adsorbed SiHN(CH3)2 on Mo(110); RPBE//rev-vdW-DF2 (remark: the same calculation in rev-vdW-DF2 missed its lab check); ΔE_f [CH4(g)/NH3(g)/SiH4(g)/H2(g) reference] 0.52 eV